Calculated properties

compound & space group & system & functional & transition level above valence band (+1/0) [eV] & transition level below conduction band (+1/0) [eV] \\
\hline
Cu2 Mg1 Sn1 Te4 & I4̄2m, No. 121 & Mg-on-Cu antisite defect & DFT-HSE06 & 0.90 & 0.03 \\